CH$_2$C(O)CHC(CH)O(a) → CH$_2$C(O)CHC(C)O(a) + H(a) on the Rh(211) facet was studied in r2SCAN+rVV10//rev-vdW-DF2 (remark: not checked against measurements; the slab's lower magnetic state isn't used), where its reaction energy with each species adsorbed separately equals -0.29 eV.

solid Ti(C5Me5)(C3H3N2)3 (C3H3N2 has SMILES c1cn[n-]c1) (molecular crystal, space group C2/c, 4 formula units per primitive cell) was studied in rev-vdW-DF2 (remark: this method missed its lab check on differences between like compounds; this functional's sublimation energies depend on the pseudopotentials), where its ΔE$_{sub}$ (static, no vibrations) equals 143.6 kJ/mol, its heat of sublimation at 298 K (approximated as static energy − 2RT) equals 138.6 kJ/mol, its E$_{coh}$ (relative to isolated molecules at the in-crystal geometry) equals 150.7 kJ/mol and its negative of the monomer deformation energy in the crystal (−E$_{def}$) equals -7.1 kJ/mol.

the coincidence interface of Al3Sc(111) with N-terminated wurtzite AlN(000-1) (4:13 lattice match, 13.9° rotation, strains of 3.2% and 3.2% in AlN) was studied in RPBE (remark: not checked against measurements; an idealized interface; a lower structure may exist), where its work of cleavage in Al$_3$Sc, interfacial layer retained at the interface equals 1.66 J/m2.

Within r2SCAN+rVV10//rev-vdW-DF2, decomposition of surface-bound SiI to I* and Si* on Si-terminated TaSi$_2$ (10-12) (remark: not checked against measurements; the surface itself rearranges) is found to have a reaction energy with each species adsorbed separately of -0.29 eV.

An O atom (bonded to 3 In at 2.01 to 2.14 Å) in non-crystalline In–Ga–Zn oxide with [In]:[Ga]:[Zn] = 4:1:1 (pristine, quenched model 3) was studied in r2SCAN with semicore states (remark: such values missed their lab check; a learned potential made the glass), where its oxygen-17 quadrupolar coupling C_Q equals 5.42 MHz.

Within DFT (PBEsol), monoclinic (P21/c) ZrO2 with uncompensated vacancies on 1.56% of the O sites (clamped to the polar phase's (001) plane at +2% biaxial strain, in its own lowest orientation, Zr32O63 cell) (remark: not checked against measurements) is found to have a direction-averaged clamped-strain static permittivity of 20.4, a clamped out-of-plane static permittivity, with the long and twofold axes both in the film plane of 23.4, a mean high-frequency relative permittivity of 5.50, a smallest principal static relative permittivity, strain-clamped of 17.1, an intermediate principal static dielectric constant (strain-clamped) of 20.7 and a maximum principal value of the clamped static dielectric tensor (constant strain) of 23.4.

Within DFT (r2SCAN), an interstitial H atom (H$_{\mathrm{i}}$) in alpha-quartz germanium dioxide (charge state +1) (remark: such values missed their lab check) is found to have an initial-state Ge 2p core-level binding energy shift relative to the pristine crystal for an atom 3.0 Å from the defect center of 0.68 eV, an initial-state O 1s core-level binding-energy shift relative to the perfect crystal (single atom 3.1 Å from the defect center, lower value of the 2 inequivalent sites at that distance) of 0.56 eV, an initial-state ΔE$_B$(O 1s) w.r.t. perfect crystal (one atom at r = 3.1 Å from defect center, higher-valued of 2 site types at this r) of 0.63 eV, an initial-state Ge 2p core-level binding energy shift relative to the pristine crystal for an atom 3.1 Å from the defect center of 0.65 eV, an initial-state O 1s core-level binding-energy shift relative to the perfect crystal (single atom 3.3 Å from the defect center, lower value of the 2 inequivalent sites at that distance) of 0.61 eV and an initial-state ΔE$_B$(O 1s) w.r.t. perfect crystal (one atom at r = 3.3 Å from defect center, higher-valued of 2 site types at this r) of 0.89 eV.

A Cu–C defect pair (Cu$_{\mathrm{i}}$–C$_{\mathrm{O}}$) in monoclinic hafnium oxide [P2$_1$/c, monoclinic] (C1-symmetric defect at the 4-fold O site, q = 0) was studied in PBEsol at r2SCAN's lattice, where its carbon–copper bond distance in the defect center equals 1.856 angstrom.

Within ωB97M-V/SMD//B3LYP-D4, the aqueous cleavage of the Si-N bond of Si(NH2)F2-NHSiH3 (a cluster model of silicon nitride) by H3PO4 (3 further explicit waters, etchant at 1 mol/L, associative path) (remark: this method missed its lab check; probably overstates the barrier, as another protonated group would leave first; ωB97M-V's Si-N barriers are far below those from measured etch rates) is found to have a largest free energy barrier at 25 °C measured from the reactants or any preceding minimum of 40.2 kJ/mol and a log10 of the per-bond transition state theory rate in s⁻¹ at 25 °C in 1 M etchant of 5.8.

Within PBE0-D3(BJ)//ωB97X-D3(BJ), the ionizing collision of an electron with a free LaCl$_2$(NCO) molecule producing LaCl(NCO) + Cl⁺ + 2e (remark: not checked against measurements) is found to have a thermochemical threshold E$_{th}$(0 K) of 18.22 eV.

the gas-phase reaction SiCl3(CH2CH2CH3) + SiH(OSiH3)3 → Si(OSiH3)3(SiCl2(CH2CH2CH3)) + HCl (second reactant: a molecular model of a hydride; surface modeled: silica) was studied in PW6B95-D3(BJ)//ωB97X-D3(BJ) (remark: not checked against measurements), where its enthalpic barrier at 298 K from infinitely separated reactants along the singlet reaction path equals 220.6 kJ/mol.

the gas-phase dissociative ionization e⁻ + SnMe2(vinyl) → SnMe(vinyl) + CH3⁺ + 2 e⁻ was studied in PBE0-D3(BJ)//ωB97X-D3(BJ) (remark: not checked against measurements), where its thermochemical threshold E$_{th}$(0 K) equals 11.61 eV.

the aqueous cleavage of the Sn-O bond of Sn(CH3)(OH)2-OSn(OH)2CH3 (a cluster model of a tin-oxo resist) by F⁻ (microsolvated by 3 extra waters, 1 mol/L etchant, metal binds the entering ligand first) was studied in ωB97M-V/SMD//B3LYP-D4 (remark: this method missed its lab check; the metal has fewer neighbors than in many solids, so may react far more easily than its film; the metal may hold too few waters; ωB97M-V's barriers on metals are below measured ones; forms with a further bridge, which can be much lower, were left out), where its gas-phase electronic component of the free-energy barrier at 25 °C equals 35.2 kJ/mol, its implicit solvation term in ΔG‡ (25 °C) equals 6.9 kJ/mol, its zero-point energy contribution to the Gibbs free energy of activation at 25 °C equals -4.8 kJ/mol, its thermal enthalpy contribution to the Gibbs free energy of activation at 25 °C equals -0.3 kJ/mol and its entropic contribution (−TΔS‡) to the Gibbs free energy of activation at 25 °C equals -0.5 kJ/mol.

N on O's site in InGaZnO4 [P2/m] (with its cations ordered, on the O site with 3 In + 1 Zn neighbours at a mean 2.12 Å, net spin 0 μB at charge +5 and 1 μB at charge +4) was studied in hybrid DFT (HSE06) (remark: it has rearranged away from the named sites; an unsure charge correction; such values missed their lab check), where its Franck–Condon energy E$_{FC}$ in final charge state +5, from the ground-state geometry of initial charge state +4 equals 1.42 eV, its Huang–Rhys factor for lattice relaxation after the charge-state change +4 → +5, evaluated in charge state +5 equals 44, its effective phonon energy ħΩ in charge state +5, along the +5/+4 configuration coordinate equals 29 meV, its Franck–Condon energy E$_{FC}$ in final charge state +4, from the ground-state geometry of initial charge state +5 equals 1.60 eV, its Huang–Rhys factor for lattice relaxation after the charge-state change +5 → +4, evaluated in charge state +4 equals 48 and its effective phonon energy ħΩ in charge state +4, along the +5/+4 configuration coordinate equals 30 meV.

Within CCSD(T)//ωB97X-D3(BJ), the gas-phase dissociative electron attachment e⁻ + Ta(NEt)H3 → TaH3⁻ + NEt (remark: not checked against measurements) is found to have a thermochemical threshold E$_{th}$(0 K) of 5.88 eV.

The reaction MoCp2H2 → MoH(C5H5)2* + H* (MoCp2H2 = bis(cyclopentadienyl)dihydridomolybdenum) at a full inhibitor layer of (dimethylamino)trimethylsilane (bound by SiMe3(NMe2) → SiC5H14N* + ½ H2; 2.0 per nm²) on bare Mo(110) (1.54 nm² cell) was studied in r2SCAN+rVV10 (remark: the inhibitors move aside, over an unknown barrier), where its transition-state Mo-H distance of the reacting pairs, shorter of the two equals 1.85 angstrom and its TS Mo···H distance, longer reacting contact equals 2.42 angstrom.